- Co5IrPd6 (Cm), close pair: r²SCAN closest separation of the Ir atom pair 2.563 Å